Calculated properties

PBEsol ΔSCF on r2SCAN+rVV10 geometries gives a C atom (bonded to 3 H and N; one of 8 alike) of intact adsorbed Sn(NMe2)4 on pristine NiAl (110) facet (adsorbed at a surface density of 1.08 × 10¹⁴ per cm²) (remark: not checked against measurements; partly dissociated, with a bond stretched by over 18%) a vacuum-referenced C 1s binding-energy shift (using the adsorbate-free surface work function) relative to C bonded to 3 H and N in gaseous Sn(NMe2)4 of -0.99 eV.
TASK on r2SCAN geometries predicts that N-substituted 4H-SiC (P63mc, 2.78% of Si atoms replaced, dopant density 1.3×10²¹ cm⁻³) (neutral dopant in a periodic supercell, quasi-cubic site with 4 C neighbors, undoped r2SCAN lattice parameters, C_s site symmetry, without SOC) (remark: not checked against measurements; another form is close in energy, and other methods may prefer it; the valence band edge is ill-defined) has a calculated mean energy of the minority-spin N p level in the gap (above the valence band edge) of 2.24 eV, a calculated bottom of the minority-spin N p level in the gap (above the valence band edge) of 2.09 eV, a calculated top of the minority-spin N p level in the gap (above the valence band edge) of 2.43 eV, a filling of the minority-spin N p level in the gap of 0.0 % and a share on N of the minority-spin N p level in the gap of 30 %.
DFT-r2SCAN predicts that an O atom (bonded to 1 In, 1 Ga and 2 Zn; 2.99 Å from the defect) at an O vacancy holding two H (charge +2; as one H on metal and a hydroxyl; the missing O was bonded to 3 In and 1 Zn; nearest metals Zn at 1.7 Å, In at 2.2 Å, In at 2.3 Å, In at 2.5 Å and Zn at 3.0 Å) in amorphous InGaZnO4 (remark: not checked against measurements; a learned potential made the glass; without the cell's charged background, about 0.2 eV higher per unit of positive charge; with the core hole its sign may differ) has an initial-state O 1s binding energy relative to the average for oxygen in the defect-free film of 0.01 eV and an initial-state contribution to the O 1s binding energy shift, referenced to the same atom with no defect present of 0.25 eV.
HSE06 on r2SCAN geometries gives an O atom (bonded to 1 Ga and 3 Zn; 2.89 Å from the defect) at interstitial H (charge -1; as a hydroxyl; nearest metals Zn at 2.4 Å, Zn at 2.6 Å, Zn at 2.6 Å, Ga at 2.7 Å and In at 2.7 Å) in amorphous phase of In-Ga-Zn-O with 1:1:4 cation stoichiometry (remark: such values missed their lab check; a learned potential made the glass; the structure isn't a minimum in HSE06; it may ionize in a larger cell; metals trap two of the electrons, and in HSE06 such forms are almost never as stable as charge +1) a ¹⁷O QCC (C_Q) of 2.56 MHz.
r2SCAN+rVV10 gives single Pt atom on free-standing monolayer 1H-WSe2 with a V_WSe3 vacancy complex (one W and three neighbouring Se, cut from the upper face) (remark: this method missed its lab check) a binding energy at the global-minimum site with respect to the free atom, positive if bound of 6.71 eV, an energy relative to bulk Pt at its deepest site of -0.60 eV and an energy of the lowest-energy site referenced to the adatom on the pristine sheet of -4.02 eV.
scalar-relativistic MP2 gives the iron–zirconium neutral-atom pair in isolation (lowest state found, classical two-body scattering using the repulsive portion of V(R), COM collision energy) (remark: not checked against measurements; less sure, as one determinant describes the pair poorly; far from CCSD(T), as second order isn't enough) a momentum-transport cross section for collisions at 100 eV of 3.45 Å², a momentum-transport cross section for collisions at 300 eV of 2.31 Å², a momentum-transport cross section for collisions at 1000 eV of 1.34 Å² and a momentum-transport cross section for collisions at 3000 eV of 0.699 Å².
ωB97M-V/SMD//B3LYP-D4 predicts that the cleavage of the In–P bond by aqueous OH⁻ in the In(OH)2(H2O)-PH2 cluster model of InP (3 further explicit waters, etchant at 1 mol/L, an alternative to the lowest path found, hydrolysis) (remark: this method missed its lab check; the metal has fewer neighbors than in many solids, so may react far more easily than its film; the metal may hold too few waters; ωB97M-V's barriers on metals are below measured ones) has a Gibbs free energy barrier at 25 °C (largest rise from the reactants or any preceding minimum) of 118.6 kJ mol⁻¹.
transition-state theory on HSE06-D3(BJ)//r2SCAN+rVV10 predicts that the reaction Hf(NMe2)4 → HfC8H24N4(H)* (in which the surface's O-H bond parts, with what it took from the surface in brackets; Hf(NMe2)4 = tetrakis(dimethylamido)hafnium) at a full inhibitor layer of 3-hexyne (bound by hexyne + H* → C6H11*; 2.5 per nm²) on OH-terminated amorphous HfO2 (6.7 OH nm⁻²) (1.19 nm² supercell, gas pressure 10 Pa) (remark: not checked against measurements; one patch of a glass that a learned potential made; with estimated vibrations) has a log10 of the first-order rate constant for reaction of the adsorbed species, in s⁻¹, at 250 °C of -0.8.
r2SCAN+rVV10//rev-vdW-DF2 predicts that splitting of CH2CH* into co-products CH2* and CH* on the (0001) face of ruthenium (remark: not checked against measurements) has a reaction energy E_rxn, non-interacting separate adsorbates of -0.46 eV.
PBE0-D3(BJ)//ωB97X-D3(BJ) predicts that gaseous ZnMe(iPr) (name: isopropyl(methyl)zinc) (remark: not checked against measurements) has an AIE of 7.85 eV.
ωB97M-V//ωB97X-D3(BJ) gives Br atom loss from gaseous BBrI to form BI (remark: not checked against measurements) a BDE(0 K) of 2.81 eV.
HSE06 on r2SCAN+rVV10 geometries gives GaN (wurtzite), Mg content 8.33% and Ti content 8.33% of cation sites (0 GPa, Ga40Mg4Ti4N48 quasirandom supercell, single configuration) (remark: this method missed its lab check) a calculated band-gap energy (counting any defect levels) of 3.0 eV.
DFT-r2SCAN predicts that a Zn atom (neighbours O at 1.90, 1.91 and 1.99 Å; nearest metal Zn at 2.94 Å; 2.82 Å from the defect) at interstitial H (charge +1; as a hydroxyl; nearest metals Zn at 2.4 Å, Ga at 2.6 Å, Ga at 2.6 Å, Zn at 2.8 Å and Zn at 2.8 Å) in non-crystalline Ga-Zn oxide of metal composition Ga:Zn = 5:1 (remark: such values missed their lab check; a learned potential made the glass) has a ⁶⁷Zn quadrupolar coupling constant C_Q of 45.7 MHz and a η (EFG) of 0.08.
r2SCAN-D4//rev-vdW-DF2 gives the sublimation 1/2 Zn2(C7H12NS2)4(s) → ZnC14H24N2S4(g) (C7H12NS2 has SMILES CC1CCN(C(=S)[S-])CC1) (P-1 phase, molecular solid, 1 formula unit in each primitive cell) (remark: the same calculation in rev-vdW-DF2 missed its lab check on differences between like compounds) a sublimation energy at 0 K without ZPE of 159.2 kJ mol⁻¹ and an enthalpy of sublimation at 298 K, estimated as the static sublimation energy minus 2RT of 154.3 kJ mol⁻¹.
ωB97M-V//ωB97X-D3(BJ) predicts that the gas-phase release of a singly charged chlorine cation from PCl2Br⁺ to form PClBr (remark: not checked against measurements) has a ΔE of dissociation at 0 K of 6.64 eV.
CCSD(T)//PBE0-D3(BJ) predicts that the gas-phase reaction Ge(OEt)4 → Ge(OH)(OEt)3 + C2H4 (remark: not checked against measurements) has a H_TS − H_reactants at 298 K, single step of 258.2 kJ mol⁻¹.
r2SCAN with semicore states predicts that an O atom (bonded to 3 Ga at 1.86 to 1.97 Å) in amorphous In-Ga oxide (In:Ga = 1:5) (defect-free, quenched sample 1) (remark: such values missed their lab check; a learned potential made the glass) has a ¹⁷O QCC (C_Q) of 6.75 MHz.
r2SCAN+rVV10 predicts that a surface Si atom (bonded to 3 Si, and to C of the adsorbate; 1.4 Å below the adsorbate-free surface's top heavy atom) beside reacted AlMe2Cl (split into CH3AlClF (with F from the slab, on F) and CH3 (on Si)) on Si(100)-(2×1) with the dangling bond of every dimer atom saturated by one F (adsorbed at a surface density of 0.85 × 10¹⁴ per cm²) (remark: other products may be lower) has a minimum Si–Si bond length of 2.35 angstrom, a maximum Si–Si bond length of 2.41 angstrom and a d(Si–C_ads) of 1.88 angstrom.
binary-encounter-Bethe (BEB) theory on Hartree-Fock orbitals with an ωB97M-V threshold predicts that gaseous GeH(GeH3) (name: (germyl)hydridogermanium) (remark: not checked against measurements) has a Maxwellian-averaged ionization rate coefficient at an electron temperature of 2 eV of 6e-16 m³/s, a Maxwellian-averaged ionization rate coefficient at an electron temperature of 3 eV of 3.9e-15 m³/s, a Maxwellian-averaged ionization rate coefficient at an electron temperature of 5 eV of 2e-14 m³/s and a Maxwellian-averaged ionization rate coefficient at an electron temperature of 10 eV of 8.6e-14 m³/s.
RPBE + transition-state theory with a kT/h prefactor predicts that an N dangling bond (backed by two Si) near the interface of Si2N2O on Si(001) (4.6 Å into the amorphous Si2N2O from interface 1, total charge 0, reaction: N-H + H′2 → N-H′ + HH′) (remark: one path at one site in one model; more than one step, with one saddle converged; not checked against measurements) has a log₁₀ of the forward reaction rate (s⁻¹) including zero-point energy at 125 °C of -5.3, a log₁₀ of the forward reaction rate (s⁻¹) including zero-point energy at 400 °C of 2.4, a base-10 logarithm of the reverse rate constant (s⁻¹) including zero-point energy at 125 °C of -5.3 and a base-10 logarithm of the reverse rate constant (s⁻¹) including zero-point energy at 400 °C of 2.4.
harmonic transition-state theory on optB88-vdW//rev-vdW-DF2 predicts that the reaction CoCp(CO)* → Co(CO)* + (Cp)* on Si-terminated CoSi2(111) (remark: the same calculation in rev-vdW-DF2 missed its lab check on barriers) has a decadic logarithm of the forward rate coefficient in s⁻¹ at 200 °C of 10.0, a decadic logarithm of the forward rate coefficient in s⁻¹ at 300 °C of 10.6, a decadic logarithm of the forward rate coefficient in s⁻¹ at 400 °C of 11.0 and a 300 °C reverse rate constant per site at unit coverages, log10(k/s⁻¹) of 7.6.
PBE0-D3(BJ)//ωB97X-D3(BJ) gives the gas-phase electron-impact dissociative ionization e + WO2H2 → W(O)H2⁺ + O + 2e (remark: not checked against measurements) a thermodynamic threshold energy at 0 K of 15.70 eV.
r2SCAN+rVV10 gives the band of the antisymmetric C-H stretch of CH3 bonded to N (the higher in wavenumber of 2 such; 2 modes per cell) at the reacting site after the step N-H* + Hf(NEtMe)4 → N-Hf(NEtMe)3* + HNEtMe on NH2-terminated α-cristobalite SiO2(101) (4.9 NH2/nm²) (cell area 1.6 nm²) (remark: such values missed their lab check in r2SCAN+rVV10; one of several forms of this termination; the product may have lower forms) a harmonic band position averaged over modes with intensities as weights of 3062 1/cm, a band position with Morse anharmonic correction of 2928 1/cm and a harmonic wavenumber after deuteration (H → D) of 2263 1/cm.
ωB97X-D3(BJ) gives the oxidative addition PtCl2(CO)2(g) + SiH4(g) → PtH(SiH3)Cl2(CO)2(g) an entropy of reaction at 298 K and 1 bar of -124.4 J/(mol K) and a change in zero-point energy on reaction of 6.7 kJ mol⁻¹.